Simulation summary

## rearranged form of bare monoclinic HfO2(001), after adsorbing 8.5 HBr per nm², removal of one surface atom as H2O(g), 1.05 nm² cell
r2SCAN+rVV10 results
remark: not checked against measurements; a rebuilt layer, which a real surface needn't reach; an upper bound
energy of removal at the most favourable site found, using surface ligands where any are needed: 1.58 eV

## Si0.5Ge0.5(100) with 13.1 O atoms per nm² adsorbed onto its 2×1 phase of doubly H-occupied dimers (one H on each atom), removal of one surface atom as GeO(g), 1.23 nm² supercell
RPBE//r2SCAN+rVV10 results
remark: not checked against measurements; a rebuilt layer, which a real surface needn't reach; an upper bound; one random arrangement of the alloy
energy of removal at the most favourable site found, using surface ligands where any are needed: 2.43 eV